* melt-quenched amorphous InGaZnO4 (quench rate 270 K/ps), In atom (bonded to 5 O; 3.03 Å from the defect) at an O vacancy holding one H (charge -1; as H on metal; the missing O was bonded to 1 In, 1 Ga and 2 Zn; nearest metals Zn at 1.8 Å, In at 2.0 Å, Ga at 2.2 Å, Zn at 2.3 Å and In at 3.4 Å): r²SCAN (remark: such values missed their lab check, which had only other elements; a learned potential made the glass; it may ionize in a larger cell; metals trap two of the electrons, and in HSE06 such forms are almost never as stable as charge +1; includes a lasting rearrangement of the glass; the sign means little, as η is near 1) quadrupole coupling C_Q of ¹¹⁵In 164 MHz, field-gradient asymmetry η 0.90